Simulation summary

AgClO4·H2O (Pbca, orthorhombic)
functional: r²SCAN+rVV10
hole effective mass along a: 6.4 m0
m*h,∥c: 7.4 m0
b-axis hole effective mass: 48 m0